r2SCAN+rVV10 gives one Xe atom in bond-switching model of amorphous SiO₂ at normal density (at one cell's bottleneck, in a ring of 8 Si and 8 O atoms, centred 2.06 Å from the nearest atom of the undisturbed glass, closest contact Xe to O 2.81 Å, at the transition state) (remark: the glass is a bond-switching model) a Bader atomic charge Q(Xe) of 0.06 e, a displacement of the most displaced atom of the amorphous host of 0.82 Å and an energy cost of deforming the glass of 1.40 eV.